First-principles data

[PBEsol + Boltzmann transport with a constant mean free path] YTe2 (space group P4/nmm), r2SCAN structure (remark: the same calculation in r2SCAN missed its lab check; without dispersion, so weakly bound layers or chains may lie too far apart; may not be converged; so anisotropic that a polycrystal's value can lie far from the mean; numerically unsure, as it hardly conducts in one direction): apparent carrier concentration from the magnitude of the mean Hall coefficient at 295 K = 0.425 ×10²² cm⁻³
[r2SCAN meta-GGA] a-In–Ga–Zn–O with cation ratio In:Ga:Zn = 1:1:2, O atom (neighbours Ga at 1.87 Å (which has 4 O), In at 2.09 Å (6 O), Zn at 2.12 Å (4 O), In at 2.29 Å (6 O); 3.66 Å from the defect) at interstitial H (charge -1; as H on metal; nearest metals Ga at 1.6 Å, Zn at 2.1 Å, Ga at 2.6 Å, Zn at 2.7 Å and Ga at 3.1 Å) (remark: not checked against measurements; a learned potential made the glass; usually not the lowest form at this charge; without the cell's charged background, about 0.2 eV higher per unit of positive charge; with the core hole its sign may differ): initial-state O 1s core-level binding energy shift relative to the O average in the defect-free film = -0.01 eV, initial-state ΔBE(O 1s) vs. the same atom without the defect = 0.50 eV
[r2SCAN on r2SCAN+rVV10 geometries] vitreous CaMgSi2O6, reaction Si-O + H2O → Si-OH + H-O of one molecule with one Si-O bond, at one 1.62 Å bond picked as typical, with the attacked Si bonded to 4 O, and the leaving O to 1 Si and 2 Ca at angles of 94° and 108° to the bond (remark: barely checked against measurements; a learned potential made the glass; other bonds change too; probably about 0.2 eV too low, to judge by coupled cluster on molecules; the search is unsure in glasses with a metal; the highest of 2 saddles; includes the molecule's move from another atom, where it may react more easily; a higher saddle may lie on the way): barrier height from the molecule's lowest-energy configuration adjacent to the bond = 1.13 eV
[r2SCAN meta-GGA] trimolybdenum silicide (Mo3Si) (space group Pm-3n), suspended (111)-oriented film, 0.46 nm in thickness,, 7 atomic layers, both faces Si-terminated, 300 K, current along [10-1], by projection on atomic spheres: proportion of the total ballistic conductance G_bal in atomic plane 7 from the top (a plane of silicon) = 1.0 %